{"formula": "Pd₄S(110) slab", "sg": "P4̄2₁c", "xc": "r2SCAN meta-GGA", "surface energy per unit area [J/m²]": 1.24}
{"formula": "Ti₂SiC MAX phase(202̄1) slab", "xc": "DFT (PBEsol)", "surface energy per unit area [J/m²]": 2.29}
{"formula": "Zr₅Ir₃(112̄2) slab", "sg": "P6₃/mcm", "xc": "r2SCAN meta-GGA", "remark": "perhaps lowered by a distortion", "surface energy per unit area [J/m²]": 1.76}
{"formula": "PdCu₄(111) slab", "sg": "P4₂/m", "xc": "r2SCAN meta-GGA", "surface energy per unit area [J/m²]": 1.73}